DFT results

formula, symmetry, theory, computed largest energy gap near the Fermi level [eV], computed energy separation between the highest filled and lowest empty states [eV]
Cu6Zn3Sn3S8Se4, Cm, HSE, 1.025, 1.025